Calculated properties

r²SCAN run on monoclinic ScRhZn11 (C2/m, #12) finished: imaginary part of the interband dielectric function at 3 eV = 20, imaginary part of the interband dielectric function at 5 eV = 6.5
r2SCAN+U run on triclinic VOF2 (P1, #1) finished: average Bader charge of V = 2.30 e, average Bader charge of O = -0.89 e, average Bader charge of F = -0.71 e
r2SCAN+rVV10 shifted to the HSE06 gap run on triclinic C12H18NiO4 (P-1, #2) finished: n (λ = 589 nm, E at 39° to c) = 1.53, principal refractive index at 589 nm approximately along b* = 1.83, principal refractive index at 589 nm (40° from a) = 1.88
r²SCAN run on monoclinic LiCa2RuO6 (P21/c, #14) finished: number of electrons in occupied 4d states per Ru atom = 5.3, centroid of the occupied Ru 4d PDOS (EF = 0) = -5.68 eV, number of electrons in occupied 2p states per O atom = 5.0, centroid of the occupied O 2p PDOS (EF = 0) = -2.66 eV
r²SCAN run on tetragonal Na4SiS4 (P-421c, #114) finished: electron DOS effective mass = 0.33 m₀, CB effective density of states at 300 K = 4.7e+18 cm^-3, energy separation between the two lowest conduction bands = 0.22 eV, mh* = 2.1 m₀, density-of-states mass md* for holes = 3.3 m₀, hole effective density of states (Nv) at 300 K = 1.5e+20 cm^-3
r²SCAN run on monoclinic Mn2Pt4Cu3 (C2/m, #12) finished: cell volume per atom = 13.9 Å3/atom
r2SCAN+U run on triclinic PbBeCrF6 (P1, #1) finished: me* = 2.60 m₀
r²SCAN run on tetragonal HfRh8 (I4/mmm, #139) finished: reflectance (λ = 450 nm) = 64 %, reflectance (λ = 550 nm) = 70 %, reflectance (λ = 633 nm) = 75 %, reflectance (λ = 650 nm) = 76 %